First-principles data

MGGAC gives the (100) surface plane of tetragonal SrRuRhSi2 in I-4m2 (8.3 Å film) a density of states within about 0.2 eV of the Fermi energy of 0.446 states/eV per atom.
OFR2 gives tetragonal TiFe3Al2 in P4/mmm a density of states within about 0.2 eV of the Fermi energy of 0.784 states/eV per atom, a spin polarization near E_F of -56.25 % and a maximum local spin moment of 1.154 μB.
HSE gives tetragonal Hf4CuZn3 in P4/mmm a density of states within about 0.2 eV of the Fermi energy of 0.582 states/eV per atom.
r²SCAN predicts that orthorhombic Sc3FeC4 in Immm has a density of states within about 0.2 eV of the Fermi energy of 0.309 states/eV per atom, a spin polarization near E_F of -23.90 % and a maximum local spin moment of 1.921 μB.
r²SCAN+D3(BJ)-ATM gives the (110) surface plane of monoclinic SrCu3Ge2 in C2/m (7.8 Å film) a density of states within about 0.2 eV of the Fermi energy of 0.438 states/eV per atom.
HSE predicts that the (010) surface plane of orthorhombic ordered Hf0.5Zr0.5Ge in Pmc21 (16.0 Å film) has a density of states within about 0.2 eV of the Fermi energy of 0.475 states/eV per atom.
HSE predicts that the (11-20) surface of Y2ZnGa3 in P3m1 (6.5 Å film) (remark: doubtful) has a density of states within about 0.2 eV of the Fermi energy of 0.385 states/eV per atom.
r²SCAN gives the (010) surface plane of orthorhombic Pd2Ni3GeSi3 in Amm2 (10.7 Å film) a density of states within about 0.2 eV of the Fermi energy of 0.377 states/eV per atom.
GGA-PBEsol predicts that the (001) surface plane of tetragonal MgIn4Ga4 in I4/mmm (9.4 Å film) (remark: doubtful) has a density of states within about 0.2 eV of the Fermi energy of 0.359 states/eV per atom.
GAM gives the (11-20) surface plane of hexagonal ordered Zr0.5Ti0.5B2 in P6/mmm (9.3 Å film) a density of states within about 0.2 eV of the Fermi energy of 0.455 states/eV per atom.
r²SCAN gives the (110) surface plane of cubic ScIrCoIn in F-43m (6.7 Å film) a density of states within about 0.2 eV of the Fermi energy of 0.709 states/eV per atom.
r²SCAN gives the (101) surface plane of tetragonal Fe2Co2Pd in I4/mmm (10.9 Å film) a density of states within about 0.2 eV of the Fermi energy of 0.610 states/eV per atom, a spin polarization near E_F of -58.96 % and a maximum local spin moment of 3.207 μB.
r²SCAN predicts that the (100) surface of MoAl4 in I4/m (16.4 Å film) has a density of states within about 0.2 eV of the Fermi energy of 0.475 states/eV per atom.
GGA-PBEsol gives the (110) surface of PdNi3 in P4/mmm (5.5 Å film) a density of states within about 0.2 eV of the Fermi energy of 1.647 states/eV per atom, a spin polarization near E_F of -74.50 % and a maximum local spin moment of 0.808 μB.
DFT-LDA predicts that the (11-20) surface plane of rhombohedral Ti2RhNiSb2 in R3m (10.5 Å film) has a density of states within about 0.2 eV of the Fermi energy of 0.515 states/eV per atom, a spin polarization near E_F of 8.48 % and a maximum local spin moment of 0.392 μB.
r²SCAN+SOC predicts that the (110) surface plane of tetragonal ordered Hf1.5Ti0.5Pd in P4mm (6.8 Å film) has a density of states within about 0.2 eV of the Fermi energy of 0.940 states/eV per atom.